Simulation summary

Formula  Case  Functional  Remark  Initial-state ΔBE(O 1s) vs. the O mean in the defect-free film [eV]  Initial-state contribution to the O 1s binding energy shift, referenced to the same atom with no defect present [eV]
amorphous indium zinc oxide with an atomic In:Zn ratio of 1:3  O atom (bonded to 1 In and 3 Zn; to 2 In and 2 Zn without the defect; 3.49 Å from the defect) at interstitial H (charge +1; as a hydroxyl; nearest metals Zn at 2.3 Å, In at 2.5 Å, Zn at 2.7 Å, Zn at 2.7 Å and Zn at 2.8 Å)  r²SCAN  not checked against measurements; a learned potential made the glass; includes a lasting rearrangement of the glass; without the cell's charged background, about 0.2 eV higher per unit of positive charge; with the core hole its sign may differ  -0.65  -0.55